formula & space group & functional & formation energy [eV/atom] & experiment \\
\hline
ScRh2Sn2 & P4/nmm, No. 129 & r²SCAN & -0.53 & - \\
Mg2GaPN4 & I-4, No. 82 & HSE & -0.87 & - \\
ZnSc6S4 & C2/m, No. 12 & r²SCAN & -1.55 & - \\
Zn2Co3O8 & P4_332, No. 212 & r²SCAN & -1.25 & - \\
LiMn4O8 & Cm & r²SCAN+U & -1.93 & - \\
ZrTi2N2 & R-3m, No. 166 & r²SCAN & -1.61 & - \\
LiEu3O4 & Pnma & r²SCAN & -2.95 & - \\
Zr2CdAl & P4/mmm, No. 123 & r²SCAN & -0.34 & - \\
AgCdInPo3 & Cm, No. 8 & r²SCAN & -0.25 & - \\
PrY31Ag32 & Im-3m, No. 229 & r²SCAN & -0.32 & - \\
Mg3ZnTe4 & I-42m & r²SCAN & -0.93 & - \\
PdIn15As16 & I-42m, No. 121 & r²SCAN+rVV10 & -0.30 & - \\
Bi6FeNb3O18 & P1, No. 1 & r²SCAN & -1.98 & - \\
BaCuGa & P-6m2 & r²SCAN & -0.23 & - \\
Y6Cu2Ag & P-62m & r²SCAN+rVV10 & -0.13 & - \\
Nb2C & P-3m1 & r²SCAN+D4 & -0.59 & Nb2C (β, hexagonal): formation enthalpy -195.1 kJ/mol, or -0.674 eV/atom (298 K) \\